Calculated properties

rev-vdW-DF2 run on TiTaCo2Al4 (P4mm), V substituting for Ta, 1 in 4 (remark: doubtful: it includes the strain energy of another functional's geometry) finished: substitution energy = 0.16 eV
LDA run on Cd2SnS2Se (P3m1), chlorine atom occupying a selenium lattice site (ClSe), 1 in 4 finished: calculated energy gap between occupied and unoccupied states = 0.000 eV
PBEsol run on WPd2Ag (P4/mmm), neutral silver monovacancy (VAg), 32-atom cell, from the pure elements finished: E_form = 1.37 eV
HISS run on Ta2Sn3Se10 (P-1), neutral selenium monovacancy (VSe) (site 2 of 5), 30-atom cell (remark: doubtful: the average over energy may be far from the value at the Fermi level itself, and can even change the other way) finished: average DOS within approximately ±0.4 eV of the Fermi level = 0.099 states/eV per atom
AM05 run on HfTiAuCu (P4mm) (remark: doubtful: it includes the strain energy of another functional's geometry) finished: E_f = -0.33 eV atom⁻¹
MS-B86bl run on Mg6Rh2Pd (P-3m1) finished: average DOS within approximately ±0.2 eV of the Fermi level = 0.271 states/eV per atom
r2SCAN+D3(BJ) run on Ta4MoS3Se7 (Cm), iodine atom occupying a sulfur lattice site (IS) (site 3 of 3), 1 in 9 finished: average DOS within approximately ±0.4 eV of the Fermi level = 0.507 states/eV per atom
r²SCAN run on ordered Mg2Si0.25Sn0.75, film, in (111) orientation,, about 12 Å thick, with Zn for the outermost Mg finished: ionization potential (IP) = 4.47 eV
r2SCAN+rVV10 run on Ge3BiGaTe6 (Cm), neutral tellurium monovacancy (VTe) (site 5 of 6), 33-atom cell finished: average DOS within approximately ±0.4 eV of the Fermi level = 0.318 states/eV per atom
HSE12s+SOC run on Al2B2N3As (Cm), (010)-oriented surface, 5.3 Å film finished: calculated smallest direct gap = 2.643 eV
HSE12 run on Ca4Mg2Pd5AuAs8 (P-42m), far pair finished: average DOS within approximately ±0.4 eV of the Fermi level = 0.288 states/eV per atom
rev-vdW-DF2 run on VOF2 (Imm2), nanosheet, 1 layer finished: electron affinity (EA) = 6.16 eV
r²SCAN run on Ba3NiSb2O9 (P-3m1) finished: calculated widest DOS gap near the Fermi level EF = 0.782 eV, calculated energy gap between occupied and unoccupied states = 0.782 eV
HSE06 run on Rb2FeSe2O6 (R-3m), neutral oxygen self-interstitial (O_i), 44-atom cell, from the pure elements (remark: doubtful: it includes the strain energy of another functional's geometry) finished: E_form = 1.43 eV
HSE06 run on TiO (P-62m), Ni substituting for Ti (6-fold site), 1 in 18 finished: average DOS within approximately ±0.4 eV of the Fermi level = 0.111 states/eV per atom, spin polarisation in the vicinity of the Fermi level = -0.26 %, total magnetic moment per cell = 1.637 μ_B, highest spin magnetic moment among all atomic sites = 1.208 μ_B
PBEsol run on Ca3Ru4Ge4 (I-43m), neutral germanium-on-calcium antisite (GeCa), 44-atom cell, from the pure elements finished: E_form = 2.22 eV